RPBE//r2SCAN+rVV10 run on bare Ru(0001), reaction Cu(acac)2 → Cu(acac)* + acac* (dissociative adsorption), 1.01 nm² cell (remark: r2SCAN+rVV10 missed its lab check on barriers; a higher saddle may lie on the way; a lower path may exist; crowded by its periodic images; the saddle covers only a later part of the step; the saddle covers only part of the step) finished: Ea from the start of the path = 0.16 eV, apparent activation energy (TS relative to the separated reactants) = 0.99 eV, reverse activation barrier Ea(rev) = 0.45 eV, overall energy barrier (largest rise from any state to a later one) = 0.99 eV
ωB97X-V run on gas-phase reaction Ru(chd)(CO)2 + Si(OH)2(OSiH3)2 → RuH(OSi(OH)(OSiH3)2)(chd)(CO)2, second reactant: a molecular model of a geminal silanol; surface modeled: silica; chd: 1,3-cyclohexadiene (remark: the new group bends back onto the metal, which a surface may not allow) finished: partial charge on the product's ruthenium atom (Hirshfeld scheme) = 0.33 e
hybrid DFT (HSE06) run on tetragonal YCu2Sn2 (P4/nmm), DFT-r2SCAN optimised crystal structure finished: ⟨vF⟩ = 8.86 ×10⁵ m/s
r2SCAN+rVV10 run on a free-standing (100) film of 8 cation layers cut from tetragonal (P42/nmc) HfO2, indexed on a 3.6 × 3.6 × 5.2 Å cell, with 1 × (O replaced by NH) on each face per 37 Å² cell (remark: not checked against measurements; the film left that phase as it relaxed, and what it became depends on the search) finished: mean Bader charge of the cations in cation layer 1, counted inward from the surface and averaged over the two faces = 2.58 e, mean Bader charge of the cations in cation layer 2, counted inward from the surface and averaged over the two faces = 2.61 e, mean Bader charge of the cations in cation layer 3, counted inward from the surface and averaged over the two faces = 2.64 e, mean Bader charge of the cations in cation layer 4, counted inward from the surface and averaged over the two faces = 2.65 e
r2SCAN+rVV10 run on amorphous SiBCN with 8% H (modelled as Si28B24N54C8H10), reaction Si-N + HF → Si-F + H-N of one molecule with one Si-N bond, at one 1.86 Å bond picked for a low transition state, with the attacked Si bonded to 3 N and 1 C, and the leaving N to 3 Si at angles of 107° and 119° to the bond, with the molecule beside it, before it reacts (remark: the glass is a bond-switching model) finished: distance between the attacked Si and the leaving N = 1.91 Å, distance between the attacked Si and the F of the molecule = 3.59 Å, F(molecule)–H(transferred) distance = 1.01 Å, N(leaving)–H(transferred) distance = 1.53 Å
r2SCAN+rVV10 run on a-SiO2 surface at a coverage of 4.1 OH/nm², band of the O-H stretch of hydrogen-bonded OH bonded to Si (one mode per cell) at the reacting site after the step O-H* + SiPh(OMe)3 → O-SiPh(OMe)2* + MeOH, 1.5 nm² per periodic cell (remark: not checked against measurements; one small patch, and a learned potential made the glass; the product may have lower forms) finished: out-of-plane IR intensity per cell = 190 km/mol
B3LYP-D4/C-PCM with no outer waters run on [Co(CH2N5)(H2O)5]⁺ in aqueous solution, octahedral, quartet, ligand bound by 1 ring N; ligand, in any protonation state: 5-aminotetrazolate finished: cobalt–ring nitrogen bond length = 2.071 Å, shortest Co–OH2 bond length = 2.128 Å, longest Co–water bond distance = 2.164 Å
DFT (r2SCAN) run on amorphous In-Ga-Zn oxide (In:Ga:Zn = 2:3:1), Ga atom (bonded to 4 O; 2.77 Å from the defect) at interstitial H (charge +1; as a hydroxyl; nearest metals Ga at 2.4 Å, Ga at 2.5 Å, Ga at 2.8 Å, Ga at 2.8 Å and In at 3.2 Å) (remark: such values missed their lab check; a learned potential made the glass) finished: C_Q(⁷¹Ga) = 10.3 MHz, EFG asymmetry parameter η = 0.70